Computed values

cubic strontium cobaltite was studied in r2SCAN, where its shear modulus G equals 76 GPa and its Young modulus equals 196 GPa.

Within r²SCAN+rVV10, YTaO4(010) (P2/c) on top of La3TaO7(110) (Cmcm) is found to have a work per unit area to separate the interface into two free surfaces of 1.05 J/m2, a shortest interatomic distance across the interface of 2.10 Å and a potential step due to the interface dipole of 0.876 eV.

ScCu2Zn4 [I4/mmm] was studied in r2SCAN, where its bulk modulus K equals 112 GPa.

TiSi2(001) (Fddd) on top of Ta2O5(100) (C2/c) was studied in r²SCAN+rVV10 (remark: this method failed a lab check: work of separation), where its work per unit area to separate the interface into two free surfaces equals 1.43 J/m2.

TiSi in contact with InGaAs2(001) was studied in r²SCAN with HSE06 band edges (remark: this method failed a lab check: a barrier's change between two contacts on one III–V crystal; this method failed a lab check: a barrier's change between two nitrides or other such compounds on Si or Ge), where its n-type SBH equals -0.130 eV and its p-type SBH equals 0.649 eV.

Within r²SCAN+rVV10, Pnma GdScO3(001) on Fd-3m Ge(110) is found to have a work per unit area to separate the interface into two free surfaces of 1.56 J/m2, a shortest interatomic distance across the interface of 1.93 Å and a potential step due to the interface dipole of -1.40 eV.

ZrS(001) (P4/nmm) on top of Li(100) (Im-3m) was studied in r²SCAN+rVV10, where its work per unit area to separate the interface into two free surfaces equals 0.849 J/m2, its shortest interatomic distance across the interface equals 2.49 Å and its contact potential across the interface equals 0.423 eV.

TiSi2(021) (Cmcm) on top of YAlO3(001) (Pnma) was studied in r²SCAN+rVV10 (remark: this method failed a lab check: work of separation), where its work per unit area to separate the interface into two free surfaces equals 1.36 J/m2.

Within r²SCAN+rVV10, VN(100) (Fm-3m) on top of Na4OI2(001) (I4/mmm) is found to have a shortest interatomic distance across the interface of 3.14 Å and a potential step due to the interface dipole of 0.426 eV.

Within r²SCAN+rVV10 with HSE06 band edges, the InGaAs2(100) (P-4m2) [zincblende (110)]/InGaO3(11-20) (P63/mmc) interface is found to have a valence band lineup (InGaAs2 measured from InGaO3) of 3.07 eV and a conduction band lineup (InGaAs2 measured from InGaO3) of 0.333 eV.

Within r²SCAN+rVV10, P-3m1 Co2AlSi2(0001) on P63/mmc Zn(0001) is found to have a work per unit area to separate the interface into two free surfaces of 1.52 J/m2, a shortest interatomic distance across the interface of 2.46 Å and a contact potential across the interface of 0.898 eV.

TaSe3(001) (P21/m) on top of KLaTe2(10-14) (R-3m) was studied in r²SCAN+rVV10, where its shortest interatomic distance across the interface equals 3.14 Å and its potential step due to the interface dipole equals 0.710 eV.

Within r²SCAN+rVV10 with HSE06 band edges, the CaMgC2O6(10-14) (R-3)/SrO2(001) (I4/mmm) interface is found to have a valence band lineup (CaMgC2O6 measured from SrO2) of -1.86 eV and a conduction band lineup (CaMgC2O6 measured from SrO2) of 0.634 eV.

Within r²SCAN with HSE06 band edges, SiO2 with a Hf3Rh metal gate (remark: a learned potential made the glass; doubtful) is found to have a p-type SBH of 5.53 eV.

the Au2O3(100) (Fdd2)/SrNb2O6(011) (P21/c) interface, lattice match 2 was studied in r²SCAN+rVV10 with HSE06 band edges, where its valence band lineup (Au2O3 measured from SrNb2O6) equals 0.469 eV and its conduction band lineup (Au2O3 measured from SrNb2O6) equals -1.54 eV.

Within r²SCAN+rVV10, W2C(010) (Pbcn) on top of Cu(110) (Fm-3m), lattice match 2 is found to have a work per unit area to separate the interface into two free surfaces of 3.73 J/m2 and a shortest interatomic distance across the interface of 1.92 Å.

Mo5Si3(110) (I4/mcm) on top of Ar(100) (Fm-3m) was studied in r²SCAN+rVV10, where its shortest interatomic distance across the interface equals 2.97 Å and its potential step due to the interface dipole equals 1.01 eV.

the Si(111) (Fd-3m)/MgTiO3(0001) (R-3) interface was studied in r²SCAN+rVV10 with HSE06 band edges, where its valence band lineup (Si measured from MgTiO3) equals 3.00 eV and its conduction band lineup (Si measured from MgTiO3) equals -1.15 eV.

Within r²SCAN+rVV10, ZrTe3(001) (P21/m) on top of Cu(100) (Fm-3m) is found to have a work per unit area to separate the interface into two free surfaces of 1.29 J/m2, a shortest interatomic distance across the interface of 2.56 Å and a contact potential across the interface of 0.310 eV.

RuTa on amorphous SiO2 was studied in r²SCAN with HSE06 band edges (remark: a learned potential made the glass; doubtful), where its p-type SBH equals 5.10 eV.

Within r²SCAN+rVV10 with HSE06 band edges, the AcCl3(10-10) (P63/m)/Al2O3(01-12) (R-3c) interface is found to have a valence band lineup (AcCl3 measured from Al2O3) of 0.389 eV and a conduction band lineup (AcCl3 measured from Al2O3) of -1.53 eV.

TmTl(100) (Pm-3m) on top of Al2O3(100) (C2/m) was studied in r²SCAN+rVV10 with HSE06 band edges (remark: this method failed a lab check: a barrier's change between two metals on one substrate; 4f levels left out), where its n-type SBH equals 1.17 eV and its p-type SBH equals 5.47 eV.

a CaI2/PtTe2 van der Waals heterostructure was studied in r²SCAN+rVV10, where its interlayer binding energy equals 9.79 meV/Å^2, its d_interlayer equals 3.89 Å and its interface dipole barrier equals -0.106 eV.

Pm-3m SrMg(111) on Cm InGa3N4(010) [wurtzite (11-20)] was studied in r²SCAN+rVV10, where its shortest interatomic distance across the interface equals 2.01 Å and its potential step due to the interface dipole equals -1.33 eV.